Calculated properties

- indium tantalate [Pnc2, orthorhombic]: r2SCANh calculated band gap Eg 4.97 eV
- Cs2FeAuF6 [Fm-3m]: r2SCAN+U V/N 17.6 Å3/atom
- Gd2AuGe6 [C2/m, monoclinic]: DFT (r2SCAN) calculated band gap Eg 0.00 eV
- La3OsI3 [P2_1/m, monoclinic]: DFT (PBE) mass density 6.11 g/cc, energy above the convex hull of competing phases -38 meV atom⁻¹, atomisation energy per atom 4.66 eV/atom
- Mn4FeCo2Al [P4/nmm, tetragonal]: DFT (r2SCAN) enthalpy of formation -0.20 eV/atom
- Ti7O6N3 [P-6, hexagonal], non-spin-polarized: DFT (PBE) bulk modulus B0 223 GPa
- CsLiNb2O6 [P-3, trigonal]: r2SCAN+rVV10 V/N 16.7 Å3/atom
- NaCu5S3 [P6322]: r2SCAN+rVV10 V/N 15.7 Å3/atom
- LuMgAu [P-62m]: DFT (r2SCAN) magnetic moment per atom 0.00 μB/atom
- K4CuO4 [I4/m]: DFT (r2SCAN) largest local moment 0.23 Bohr magnetons, saturation magnetization 0.07 T, energy of the lowest non-ferromagnetic order relative to the ferromagnetic state 0.0 meV per magnetic atom
- KY(CO3)2 [P-6]: r2SCANh V/N 14.1 Å3/atom
- CoPt2SnSe8 [C2/m, monoclinic], non-spin-polarized: r2SCAN+rVV10 mass density 7.87 g/cc, atomisation energy per atom 3.93 eV/atom, density of states at the Fermi energy 0.286 per eV per atom
- Co4Fe5Ge3O16 [C2]: DFT (r2SCAN) V/N 10.3 Å3/atom
- Y3Pt2 [P4/mbm, tetragonal]: DFT (r2SCAN) mass density 9.18 g/cc, energy above the convex hull of competing phases 29 meV atom⁻¹, atomisation energy per atom 5.85 eV/atom, density of states at the Fermi energy 0.54 per eV per atom
- LuIr2Te4I3 [P-1]: hybrid DFT (HSE06) calculated band gap Eg 1.02 eV
- YbPdCu4 [F-43m, cubic]: DFT (r2SCAN) magnetic moment per atom 0.00 μB/atom
- SrSnS2 [P2_1/c, monoclinic]: hybrid DFT (HSE06) calculated smallest direct gap 2.00 eV
- LiVF3 [R-3, rhombohedral], transition: Néel: r2SCAN+U fit to orders Weiss constant from a fit to ordered spin states -447 K, spin-wave bandwidth (total-energy mapping method) 76 meV, magnon velocity from energy mapping 24.0 km/s
- Bi4TeS2 [R3m]: DFT (PBEsol) enthalpy of formation -0.23 eV/atom
- AgCuFe2Te4 [I-42m, tetragonal]: hybrid DFT (HSE06) calculated band gap Eg 0.71 eV
- silver tetrachlorogallate [P-1, triclinic]: rev-vdW-DF2 V/N 27.4 Å3/atom
- Nb3B [Pm-3n, cubic]: DFT (r2SCAN) magnetic moment per atom 0.00 μB/atom
- Li7NiN2 [R-3m]: DFT (r2SCAN) mass density 1.59 g/cc, energy above the convex hull of competing phases 38 meV atom⁻¹, atomisation energy per atom 2.85 eV/atom, density of states at the Fermi energy 0.16 per eV per atom
- MnGa2Sb2 [Ibam, orthorhombic]: r2SCAN+rVV10 largest local moment 3.31 Bohr magnetons, saturation magnetization 0.33 T, magnitude of the spin polarization at the Fermi level 50 %, energy of the lowest non-ferromagnetic order relative to the ferromagnetic state 33 meV per magnetic atom